DFT results

DD-RSH-CAM predicts that the point defect La_Si in beta-Si3N4 [P63/m] (remark: the carriers may be the host's own; this method missed its lab check on levels) has an emission FWHM at 300 K for electron capture in charge state 0 of 0.76 eV. DD-RSH-CAM predicts that the point defect O_F in α-AlF3 (remark: this method missed its lab check on levels) has a photoluminescence linewidth at 300 K for recombination of a valence-band hole with the defect in charge state -1 of 1.02 eV.